Computed values

Q: What does DFT-PBEsol give for CuAgGaBO4 in I-4 (remark: doubtful: the cell and its end members may not have kept one structure)?
A: The energy of mixing ΔE<sub>mix</sub> (reference states: Ag<sub>2</sub>GaBO<sub>4</sub> and Cu<sub>2</sub>GaBO<sub>4</sub>, both in space group I-4) is 4.647 meV/atom.